Computed values

## MoTi (Cmmm)
r²SCAN results
shear modulus: 42 GPa
Young's modulus: 117 GPa